Calculated properties

formula  space group  system  method  remark  mean electron mass [electron masses]  experimental value
KScZr2O6  Pmm2  at 3 GPa  GGA-PBEsol  -  0.71  -
orthorhombic Sn7ZnO8  Pmm2  (001) plane strained biaxially by -1.5%  PBE+D3(BJ)  -  0.37  -
cubic BaSrZrPbO6  F-43m  -  GGA-PBE  -  0.38  -
monoclinic Sc2Sb2S3Te3  Cm  -  LDA  -  2.86  -
tetragonal ordered Hf0.25Zr0.75S2  P-4m2  -  GGA-PBE  -  0.20  -
InTe  -  ultrathin sheet, ε_biax = +0.5% in plane  GGA-PBEsol  -  0.14  -
CaTeO3  P21/m  -  GGA-PBEsol  -  0.99  -
tetragonal ZrMoO5  I4mm  -  LDA  doubtful  0.39  -
Bi2InGaO6  P-6m2  -  GGA-PBEsol  -  0.36  -
rhombohedral ordered Hf0.5Zr0.5O2  R-3m  at a pressure of 3 GPa  GGA-PBEsol  -  0.82  -
trigonal InB2AlN4  P3m1  -  GGA-PBE  -  0.38  -
monoclinic Cu2InGaO4  C2/m  uniaxial [001] strain of +2%, laterally clamped  LDA  -  0.46  -
tetragonal AgO4I  I-42m  -  SCAN  doubtful: the gap is so narrow that the bands may be inverted  0.36  -
orthorhombic In2B3N5  Fmm2  at a pressure of 0.5 GPa  vdW-DF-cx  -  0.47  -
rhombohedral NaBiS2  R-3m  (0001) plane strained biaxially by +1.6%  GGA-PBEsol  -  0.24  -
Mg3SeTe2  P63mc  -  GGA-PBE  -  0.20  -
orthorhombic SrCaZr2O6  Cmmm  -  PBE+U  -  0.55  -
rutile TiO2  P42/mnm  uniaxial [001] strain of -2.4%, laterally clamped  PBE+D3(BJ)-ATM  doubtful  0.81  unstrained TiO2 (anatase, I41/amd): electron mass = 1 m_e (single crystal)
half-Heusler TiNiGe  F-43m  -  GGA-PBEsol  -  0.88  -
Pb4SSe2Te  Pm  -  r²SCAN  -  0.37  -
trigonal ScYAl2O6  P-3m1  under biaxial strain of +1.6% in the (11-20) plane, other dimensions fixed  GGA-PBEsol  -  0.41  -
trigonal ScAlBN3  P3m1  -  GGA-PBE  -  0.87  -
Hf2TeSeS2  -  ultrathin sheet, ε_biax = +1.5% in plane  LDA  -  0.42  -
PbBeS2  P3m1  -  r²SCAN+rVV10  -  0.50  -